Simulation summary

Calculations on Ni at the Σ3 (112) symmetric tilt boundary with a [1-10] tilt axis in fcc aluminum (interstitial impurity, 2.56 impurity atoms per nm²) with DFT (r2SCAN) (remark: the solute changed the boundary's structure) yield a smallest distance between an nickel atom and any aluminum atom of 2.35 Å and a grain boundary expansion relative to the clean boundary, measured along the boundary normal of 0.09 Å.